DFT results

Within SCAN, LiB3C3N2 (space group Pnma) is found to have a density ρ of 2.10 g/cm3.
Within hybrid DFT (HSE06), ordered In0.125Ga0.875As (space group F-43m) is found to have a density ρ of 5.28 g/cm3 and a decomposition energy ΔE_d (compound minus competing phases) of 13 meV per atom.
MnInO5As (space group Cc) was studied in r2SCAN+U+rVV10, where its density ρ equals 5.18 g/cm3 and its decomposition energy ΔE_d (compound minus competing phases) equals 23 meV per atom.
Rh3SbTe5 (space group P63/mmc) was studied in r2SCAN+rVV10, where its density ρ equals 7.35 g/cm3, its decomposition energy ΔE_d (compound minus competing phases) equals 309 meV per atom, its cohesive energy of the solid equals 3.84 eV/atom and its total density of states (TDOS) at E_F equals 0.32 per eV per atom.
Within DFT (r2SCAN), Ga2SrGeN4 (space group Cmc2_1) is found to have a density ρ of 5.68 g/cm3, a decomposition energy ΔE_d (compound minus competing phases) of 136 meV per atom and a cohesive energy of the solid of 4.37 eV/atom.
Within DFT (r2SCAN), HgLiNaO2 (space group P4/nmm) is found to have a density ρ of 5.06 g/cm3, a decomposition energy ΔE_d (compound minus competing phases) of 60 meV per atom and a cohesive energy of the solid of 3.04 eV/atom.
K2RbI2 (space group P4/nmm) was studied in rev-vdW-DF2, where its density ρ equals 2.61 g/cm3, its decomposition energy ΔE_d (compound minus competing phases) equals 34 meV per atom and its total density of states (TDOS) at E_F equals 0.22 per eV per atom.
Rh2Mn2S5 (space group C2/c) was studied in r2SCAN+rVV10, where its density ρ equals 4.94 g/cm3, its decomposition energy ΔE_d (compound minus competing phases) equals 46 meV per atom and its cohesive energy of the solid equals 4.58 eV/atom.
Within r2SCAN+U, Cu5I2O12 (space group C2/m) is found to have a density ρ of 5.41 g/cm3 and a decomposition energy ΔE_d (compound minus competing phases) of 42 meV per atom.
TcCCl7 (space group P-1) was studied in r2SCAN+rVV10, where its density ρ equals 2.82 g/cm3, its decomposition energy ΔE_d (compound minus competing phases) equals 9 meV per atom and its cohesive energy of the solid equals 3.32 eV/atom.
Within DFT (r2SCAN), GeRu2O5 (space group C2/c) is found to have a density ρ of 7.08 g/cm3 and a cohesive energy of the solid of 5.01 eV/atom.
V5Sr2O9 (space group P4/mmm) was studied in DFT (r2SCAN), where its density ρ equals 5.50 g/cm3, its decomposition energy ΔE_d (compound minus competing phases) equals 2 meV per atom, its cohesive energy of the solid equals 6.04 eV/atom and its total density of states (TDOS) at E_F equals 0.32 per eV per atom.
Within DFT (r2SCAN), Sr2ZnSeO6 (space group P63/mmc) is found to have a density ρ of 5.29 g/cm3, a decomposition energy ΔE_d (compound minus competing phases) of 332 meV per atom and a cohesive energy of the solid of 4.17 eV/atom.
Within r2SCAN+rVV10, ScBi2LaO6 (space group P2_1) is found to have a density ρ of 7.93 g/cm3, a decomposition energy ΔE_d (compound minus competing phases) of 61 meV per atom and a cohesive energy of the solid of 5.62 eV/atom.
Within r2SCAN+rVV10, La2BiS5 (space group P21) is found to have a density ρ of 5.65 g/cm3, a decomposition energy ΔE_d (compound minus competing phases) of 52 meV per atom and a cohesive energy of the solid of 5.01 eV/atom.
Within DFT (r2SCAN), CuGa3O6 (space group R-3) is found to have a density ρ of 6.39 g/cm3, a decomposition energy ΔE_d (compound minus competing phases) of 35 meV per atom and a cohesive energy of the solid of 4.63 eV/atom.